Calculated properties

## RhNi$_{2}$AgAl$_{4}$ (space group P4/mmm)
PW91 results
remark: doubtful: it includes the strain energy of another functional's geometry
ΔH$_{f}$: -0.52 eV atom⁻¹

## Pb$_{2}$FeNbO$_{6}$ (space group P4/mmm)
PBEsol results
ΔH$_{f}$: -1.75 eV atom⁻¹

## WReS4 (space group P-6m2)
r2SCAN+D3(BJ) results
ΔH$_{f}$: -0.70 eV atom⁻¹

## Pb$_{2}$TiSnO$_{6}$ (space group P4mm)
PBEsol results
ΔH$_{f}$: -1.94 eV atom⁻¹